r2SCAN meta-GGA predicts that N diffusion in fcc Cu (bulk) (remark: this method missed its lab check) has a Q (formation + migration) of 1.08 eV.
GGA-PBEsol gives Mn grain-boundary diffusion in the (11-24)[1-100] symmetric tilt GB of HCP Ru (remark: the same calculation in r2SCAN missed its lab check) an Ea along [1-100], with any defect formation energy included of 2.76 eV, an Ea along [22-4-3], with any defect formation energy included of 2.05 eV, an activation energy difference relative to bulk diffusion, along the easiest direction of -3.21 eV and an activation energy in the easiest direction minus the bulk value, plus the segregation energy of -3.31 eV.
RPBE predicts that Se diffusion in bulk Rh (remark: the same calculation in r2SCAN missed its lab check) has a Q (formation + migration) of 2.49 eV.
RPBE predicts that Al diffusion along the Σ5 (001) twist grain boundary in bcc Mo (remark: the same calculation in r2SCAN missed its lab check) has an Ea along [310], with any defect formation energy included of 2.45 eV, an Ea along [-130], with any defect formation energy included of 2.45 eV, an activation energy difference relative to bulk diffusion, along the easiest direction of -1.53 eV and an activation energy in the easiest direction minus the bulk value, plus the segregation energy of -1.77 eV.